Computed values

the gas-phase ion-pair formation e⁻ + BMe(OiPr) → BMe⁺ + OiPr⁻ + e⁻ was studied in ωB97M-V//ωB97X-D3(BJ) (remark: not checked against measurements), where its thermochemical threshold energy at 0 K equals 11.69 eV.

The reaction N-[C3H7Cl2Si]* + HfCp(NMe2)3 → N-Hf(C5H5)(NMe2)2* + [C3H7Cl2Si]NMe2 (HfCp(NMe2)3 = (cyclopentadienyl)tris(dimethylamido)hafnium) at a full inhibitor layer of trichloro(propyl)silane (bound by Si(nPr)Cl3 + H* → SiC3H7Cl2* + HCl; 2.6 per nm²) on a-Si3N4 with 4.3 NH2/nm² and 4.3 NH/nm² (at a gas pressure of 10 Pa, in a 1.16 nm² simulation cell) was studied in transition-state theory on HSE06-D3(BJ)//r²SCAN+rVV10 (remark: not checked against measurements; from a constrained structure, not a true saddle; its edge-sharing tetrahedra may be unusually reactive; one patch of a glass that a learned potential made; the final products' energy is unknown; the slab has a lower form; with estimated vibrations), where its log10 of the net rate per site in s⁻¹, ignoring competing reactions (150 °C) equals -82.6, its log10 of the net rate per site in s⁻¹, ignoring competing reactions (250 °C) equals -67.7 and its log10 of the net rate per site in s⁻¹, ignoring competing reactions (350 °C) equals -57.5.

Within ωB97X-D3(BJ), gaseous CHBrI⁺ (singlet, cation of: bromoiodomethyl radical) is found to have a C-H distance of 1.088 Å, a C-Br distance of 1.777 Å, a C-I distance of 1.966 Å, a Br-C-H angle of 117 degrees, a Br-C-I angle of 125 degrees and a H-C-I angle of 118 degrees.

NaSi6 in Cmcm (r2SCAN-relaxed structure, a < b < c) was studied in PBEsol + Boltzmann transport with a constant mean free path (remark: the same calculation in r2SCAN missed its lab check; so anisotropic that a polycrystal's value can lie far from the mean), where its ordinary weak-field Hall coefficient at 295 K (negative if electron-like) (field along a) equals -13.2 ×10⁻¹⁰ m³/C, its ordinary weak-field Hall coefficient at 295 K (negative if electron-like) (field along b) equals -5.23 ×10⁻¹⁰ m³/C, its ordinary weak-field Hall coefficient at 295 K (negative if electron-like) (field along c) equals 0.383 ×10⁻¹⁰ m³/C and its ordinary weak-field Hall coefficient at 295 K (negative if electron-like) (averaged over directions) equals -6.03 ×10⁻¹⁰ m³/C.

Within r²SCAN-D4//ωB97X-D3(BJ), gaseous Ge(tBu)Cl3 (name: (tert-butyl)trichlorogermane) (remark: not checked against measurements) is found to have a vertical ionization energy of 9.89 eV, an adiabatic ionization energy of 9.14 eV, an adiabatic electron affinity of 1.35 eV and an anion vertical detachment energy of 2.84 eV.

An In atom (bonded to 6 O; 3.27 Å from the defect) at interstitial H (charge +1; as a hydroxyl; nearest metals Ga at 2.5 Å, In at 2.5 Å, In at 2.5 Å, Zn at 2.7 Å and In at 3.3 Å) in amorphous In-Ga-Zn-O (In:Ga:Zn = 4:1:1) was studied in HSE06 on r²SCAN geometries (remark: such values missed their lab check, which had only other elements; a learned potential made the glass), where its quadrupole coupling C_Q of ¹¹⁵In equals -146 MHz.

The reaction [C6H4N3]* + Ru(tmm)(CO)3 → [C6H4N3]Ru(tmm)(CO)2* + CO (Ru(tmm)(CO)3 = tricarbonyl(trimethylenemethane)ruthenium) at a full inhibitor layer of benzotriazole (bound by benzotriazole → C6H4N3* + ½ H2; 4.7 per nm²), less one molecule per cell, on bare Cu(111) slab (at a gas pressure of 10 Pa, in a 1.48 nm² simulation cell) was studied in transition-state theory on r²SCAN+rVV10 (remark: not checked against measurements; with estimated vibrations), where its Arrhenius activation energy of the reaction from the adsorbed state (250 °C) equals 1.90 eV, its log10 of the prefactor of the reaction from the adsorbed state in s⁻¹ (250 °C) equals 13.0, its log10 of the rate constant of the reaction from the adsorbed state in s⁻¹ (250 °C) equals -5.2, its log10 of the reverse rate constant in s⁻¹ (250 °C) equals 1.5, its Arrhenius activation energy of desorption of the gaseous product (250 °C) equals 1.01 eV and its log10 of the prefactor of desorption of the gaseous product in s⁻¹ (250 °C) equals 14.0.

an O vacancy binding two H atoms in amorphous In-Zn-O (In:Zn = 1:1) (averaged across sites) was studied in r2SCAN (remark: a learned potential made the glass; not checked against measurements), where its lowest single-hop barrier (charge 0, H moves among the metals) equals 0.65 eV.

Within HSE06 on r²SCAN geometries, a Zn atom (bonded to 4 O at 1.92 to 2.15 Å) in a-InZnO (In:Zn = 1:5) (non-defective cell, melt-quench realization 1) (remark: such values missed their lab check; a learned potential made the glass) is found to have a quadrupole coupling C_Q of ⁶⁷Zn of 20.8 MHz.

An O atom (bonded to 1 In, 2 Ga and 1 Zn; to 2 Ga and 1 Zn without the defect; 3.51 Å from the defect) at an O vacancy (charge 0; the missing O was bonded to 3 Ga; nearest metals Ga at 1.6 Å, Ga at 1.8 Å, Ga at 2.4 Å, Zn at 2.7 Å and Ga at 3.5 Å) in amorphous In-Ga-Zn-O (In:Ga:Zn = 1:2:1) was studied in r2SCAN (remark: such values missed their lab check; a learned potential made the glass), where its quadrupole coupling C_Q of ¹⁷O equals 1.41 MHz and its field-gradient asymmetry η equals 0.37.

the gas-phase dissociative electron attachment e⁻ + TiEtCl3 → TiEtCl2⁻ (rearranged) + Cl was studied in ωB97M-V//ωB97X-D3(BJ) (remark: not checked against measurements; unsure, as CCSD(T) disagrees), where its thermochemical threshold energy at 0 K equals 2.55 eV.

Within HSE06-D3(BJ)//r²SCAN+rVV10, the reaction Hf(NMe2)4 → HfC8H24N4(H)* (in which the surface's O-H bond parts, with what it took from the surface in brackets; Hf(NMe2)4 = tetrakis(dimethylamido)hafnium) at a full inhibitor layer of butylamine (bound by BuNH2 + OH* → C4H10N* + H2O; 4.2 per nm²), less one molecule per cell, on OH-terminated amorphous HfO2 (6.7 OH nm⁻²) (1.19 nm² supercell) (remark: not checked against measurements; one patch of a glass that a learned potential made; the top may be a constrained point on the way into the layer) is found to have a transition-state energy (relative to the separated reactants) of -0.14 eV and a shift of the transition-state energy by the inhibitor (inhibited less uninhibited surface, each at its best site) of 2.34 eV.

Within ωB97M-V/SMD//B3LYP-D4, the third intermediate in the aqueous cleavage of the Si-Si bond of Si(OH)3-SiH2OH (a cluster model of silicon) by water (3 further explicit waters, in pure water, associative path; at this point: with the bond broken and a new group on the center) is found to have an intrinsic atomic orbital charge on the central Si of 1.95 e and an intrinsic atomic orbital charge on the leaving Si of 0.16 e.

The etch step (*O)2SiF2 + COF2(g) → (*O)SiF3 + *OCOF (COF2 breaking the Si-O back bond) on (0001) face of alpha-quartz SiO2 bearing 9.7 geminal silanols per square nanometer (1.44 nm² surface cell) was studied in RPBE//r²SCAN+rVV10 (remark: r2SCAN+rVV10 missed its lab check on barriers), where its activation barrier (from the adsorbed state) equals 3.45 eV, its transition-state energy (relative to the separated reactants) equals 3.49 eV, its reverse barrier equals 1.71 eV and its overall barrier (largest rise from any state to a later one) equals 3.49 eV.

Within HSE06, wurtzite Al0.75Sc0.25N with Si on 12.5% of the cation sites and compensating vacancies on 4.17% of the cation sites (stress-free, one quasi-random Al28Sc12Si6N48 cell, single domain) (remark: not checked against measurements) is found to have a piezoelectric constant e33 of 2.30 C/m², a piezoelectric constant e31 of -0.53 C/m², a piezoelectric constant e15 of -0.22 C/m² and a piezoelectric constant e31,f of a clamped film of -1.60 C/m².

2L PtSe2 with parallel AbC BcA stacking (site letters run upward through the stack, cations lowercase and anions uppercase) was studied in optB86b-vdW (remark: not checked against measurements), where its valence band maximum relative to the vacuum above equals -5.388 eV and its conduction band minimum relative to the vacuum above equals -4.698 eV.

F⁻-induced Si–H bond scission in the SiGe model cluster Si(GeH3)(SiH3)(OH)–H in water (1 M etchant, 3 more waters treated explicitly, associative channel, distinct from the lowest-lying path found) was studied in ωB97M-V/C-PCM//B3LYP-D4 (remark: this method missed its lab check), where its Gibbs energy barrier at 25 °C (largest rise from the reactants or any minimum reached first) equals 75.6 kJ/mol.

Within r2SCAN, an O atom (bonded to 1 In, 1 Ga and 1 Zn; to 1 In, 1 Ga and 2 Zn without the defect; 3.15 Å from the defect) at interstitial H (charge -1; as a hydroxyl; nearest metals Zn at 2.4 Å, Zn at 2.4 Å, Zn at 2.4 Å, Zn at 2.9 Å and Zn at 3.0 Å) in amorphous InGaZnO4 (a-InGaZnO4) (remark: not checked against measurements; a learned potential made the glass; metals trap two of the electrons, and in HSE06 such forms are almost never as stable as charge +1; includes a lasting rearrangement of the glass; without the cell's charged background, about 0.2 eV higher per unit of positive charge; with the core hole its sign may differ) is found to have an initial-state O 1s binding-energy shift (relative to its element's mean in the defect-free film) of -0.14 eV and an initial-state O 1s binding-energy shift (relative to the same atom without the defect) of -0.34 eV.

Within optB86b-vdW on r²SCAN geometries, a silicon-for-titanium substitution (Si_Ti) in NTi in Fm-3m (remark: not checked against measurements) is found to have a solution energy (against bulk Si and bulk Ti) of 3.68 eV.

The reaction SiH3(g) + H* → SiH4(g) (abstraction by a radical) at a surface C atom on 4H-SiC(000-1) with hydrogen surface termination (0.98 nm² supercell) was studied in RPBE//r²SCAN+rVV10 (remark: r2SCAN+rVV10 missed its lab check on barriers), where its activation barrier (from the adsorbed state) equals 0.60 eV, its transition-state energy (relative to the separated reactants) equals 0.65 eV, its reverse barrier (from the adsorbed products) equals 0.22 eV and its overall barrier (largest rise from any state to a later one, desorption included) equals 0.65 eV.

Within r²SCAN-D4//ωB97X-D3(BJ), the gas-phase dissociative ionization e⁻ + (SiMe2OMe)2O → CH3Si(O)(CH3)OSi(CH3)2OCH3⁺ (rearranged) + CH3 + 2 e⁻ (parent molecule: 1,3-dimethoxytetramethyldisiloxane) (remark: not checked against measurements) is found to have a thermochemical threshold energy at 0 K of 8.62 eV.

Within scalar-relativistic ωB97M-V, an isolated pair of neutral Rh and Pd atoms (lowest electronic state found, head-on collision, by centre-of-mass energy) (remark: not checked against measurements) is found to have a distance of closest approach (at 1 eV) of 1.945 Å, a distance of closest approach (at 3 eV) of 1.823 Å, a distance of closest approach (at 10 eV) of 1.631 Å, a distance of closest approach (at 30 eV) of 1.411 Å, a distance of closest approach (at 100 eV) of 1.152 Å and a distance of closest approach (at 300 eV) of 0.919 Å.

Within LAK, Zr5RuSb3 in P63/mcm (r2SCAN structure) is found to have a product ρλ of resistivity and mean free path (constant mean free path, along a) of 25.8 ×10⁻¹⁶ Ω m², a product ρλ of resistivity and mean free path (constant mean free path, along c) of 14.4 ×10⁻¹⁶ Ω m² and a product ρλ of resistivity and mean free path (constant mean free path, from the conductivity's mean over directions) of 20.4 ×10⁻¹⁶ Ω m².

Within r²SCAN+rVV10, one Au atom on free-standing monolayer 1H-WS2 with a vacancy of one W and all its six S neighbours (remark: this method missed its lab check; the empty opening is metastable) is found to have a binding energy (at its deepest site, against the free atom, positive if bound) of 6.30 eV, an energy relative to bulk Au (at its deepest site) of -2.48 eV and an energy relative to an adatom on the pristine sheet (at its deepest site) of -5.33 eV.

Within PBEsol+SOC + Landauer transport, Sc at the Σ11 (113)[1-10] symmetric tilt grain boundary in fcc Ir (substituting for Ir, 1.17 solute atoms per nm²) (remark: the same calculation in r2SCAN missed its lab check on pure metals' clean boundaries; may not be converged) is found to have a specific resistance added to the clean boundary's of 0.088 fΩ m², a specific resistance of 0.416 fΩ m², a mean electron reflection probability of 44.7 % and a Landauer conductance per area of 1.073 ×10¹⁵ S/m².

gaseous BBrI⁺ (singlet, cation of: bromoiodoboron) was studied in ωB97X-D3(BJ), where its zero-point energy equals 0.124 eV.

Within RPBE//rev-vdW-DF2, the reaction Ru(cod)(CO)3* + O* → Ru(cod)(CO)2* + CO2* on Ru(0001) (cod: 1,5-cyclooctadiene) (remark: this method puts whole depositions too far uphill; a ligand is bound by another atom than usual) is found to have a reaction energy (each species adsorbed separately) of 0.70 eV.

One CO2 molecule in non-crystalline SiCN hydrogenated to 39 at.% H (cell formula Si36N22C28H54) (saddle point at a single cell's diffusion bottleneck, whose center is 1.96 Å from the closest atom of the guest-free glass, closest contact d(C–H) = 2.12 Å) was studied in r²SCAN+rVV10 (remark: the glass is a bond-switching model; for the intact gas, which may also react with the glass), where its harmonic wavenumber of the guest with the glass held still (7th highest mode) equals 130 cm-1 and its harmonic wavenumber of the guest with the glass held still (8th highest mode) equals 120 cm-1.

the gas-phase reaction Cu(hfac)(cod) → Cu(hfac) + cod (cod: 1,5-cyclooctadiene, hfac: hexafluoroacetylacetonate) was studied in rev-vdW-DF2//PBE0-D3(BJ) (remark: not checked against measurements), where its reaction enthalpy at 298 K equals 191.3 kJ/mol.

a free-standing (101) film of 5 cation layers cut from tetragonal (P42/nmc) Hf0.5Zr0.5O2 (indexed on a 3.6 × 3.6 × 5.2 Å cell, Hf and Zr in alternate planes, at +3% biaxial strain, bare) was studied in r²SCAN+rVV10 (remark: not checked against measurements; it may have no barrier to the lower form; only metastable), where its mean bond length in cation layer 1 (counted from the polarization's positive face) equals 2.125 Å, its mean bond length in cation layer 2 (counted from the polarization's positive face) equals 2.135 Å, its mean bond length in cation layer 3 (counted from the polarization's positive face) equals 2.135 Å, its mean bond length in cation layer 4 (counted from the polarization's positive face) equals 2.135 Å and its mean bond length in cation layer 5 (counted from the polarization's positive face) equals 2.119 Å.

Within HSE06-D3//r²SCAN+rVV10, HCOOH adsorbed on a free monolayer of MoS2, with one top S in 16 missing (coverage 0.72 per nm², intact) (remark: not checked against measurements) is found to have an adsorption energy (negative if bound) of -0.36 eV.

Within ωB97X-D3(BJ), gaseous AlMe2(NMe3)⁻ (singlet, anion of: dimethyl(trimethylamine)aluminium) is found to have a Hirshfeld charge on the Al atom of -0.22 e, a Hirshfeld charge on each methyl ligand of -0.39 e and a Hirshfeld charge on the trimethylamine ligand of 0.01 e.